{"formula": "wurtzite AlN", "case": "aluminum–nitrogen divacancy, net spin 0 μB at charge 0 and 1 μB at charge -1", "xc": "r2SCAN meta-GGA", "mass-weighted atomic displacement between the relaxed 0 and -1 charge states [amu^½ Å]": 3.16, "maximum atomic displacement between charge states 0 and -1 [Å]": 0.44}
{"formula": "near-interfacial oxygen vacancy in the HfSiO4/Si(001) system", "case": "2.9 Å into the amorphous HfSiO4 from interface 2, the lower (001) face of Si against HfSiO4, at a site bonded to 3 Hf", "xc": "HSE06 hybrid DFT", "remark": "one site in one model; one charge is only metastable; includes a wider rearrangement of the stack; the carrier is trapped on other atoms nearby; not converged with the cell's size; this method missed its lab check; includes rebonding", "ΔQ between the relaxed geometries of charge states +1 and 0 [amu^½ Å]": 14.2}
{"formula": "baddeleyite-type HfO2", "case": "magnesium incorporated on the hafnium sublattice adjacent to titanium incorporated on the hafnium sublattice, net spin 1 μB at charge -1 and 0 μB at charge -2", "xc": "r2SCAN meta-GGA", "remark": "one charge is never the lowest (negative U)", "mass-weighted atomic displacement between the relaxed -1 and -2 charge states [amu^½ Å]": 2.64, "maximum atomic displacement between charge states -1 and -2 [Å]": 0.15}
{"formula": "Al on Ga's site near the interface of amorphous Al2O3 on amorphous InGaZnO4", "case": "2.2 Å into the amorphous InGaZnO4 from interface 1, at a site bonded to 5 O", "xc": "HSE06 hybrid DFT", "remark": "one site in one model; includes a wider rearrangement of the stack; involves a charge at which the stack's own anions bond to each other; this method missed its lab check; includes rebonding", "ΔQ between the relaxed geometries of charge states +2 and 0 [amu^½ Å]": 15.7}
{"formula": "zinc-blende ZnSe", "sg": "F-43m", "case": "Cu on Zn's site, net spin 1 μB at charge 0 and 0 μB at charge -1", "xc": "HISS", "mass-weighted atomic displacement between the relaxed 0 and -1 charge states [amu^½ Å]": 2.37, "maximum atomic displacement between charge states 0 and -1 [Å]": 0.09}
{"formula": "zinc-blende GaAs", "sg": "F-43m", "case": "Pd on Ga's site, net spin 2 μB at charge +1 and 3 μB at charge 0", "xc": "HSE06 hybrid DFT", "remark": "the spin is unsure", "mass-weighted atomic displacement between the relaxed +1 and 0 charge states [amu^½ Å]": 1.78, "maximum atomic displacement between charge states +1 and 0 [Å]": 0.07}
{"formula": "interstitially incorporated H close to where the HfO2/SiO2 stack meets a strained Si0.75Ge0.25(001) layer pseudomorphic to Si", "case": "1.3 Å into the amorphous SiO2 from interface 1, the upper (001) face of Si0.75Ge0.25 against SiO2, bonded to 1 Si at charge +1, bonded to 1 Si at charge -1", "xc": "HSE06 hybrid DFT", "remark": "one site in one model; one charge is only metastable; its rebonding leaves an atom further out short of a bond; not converged with the cell's size; this method missed its lab check; includes rebonding", "ΔQ between the relaxed geometries of charge states +1 and -1 [amu^½ Å]": 18.7}
{"formula": "H_i in the interfacial region of Al2O3 on Ge(001)", "case": "4.6 Å into the amorphous Al2O3 from interface 1, the upper (001) face of Ge against Al2O3, bonded to 1 O at charge +1, bonded to 2 Al at charge -1", "xc": "HSE06 hybrid DFT", "remark": "one site in one model; one charge is only metastable; includes a wider rearrangement of the stack; this method missed its lab check; includes rebonding", "ΔQ between the relaxed geometries of charge states +1 and -1 [amu^½ Å]": 12.4}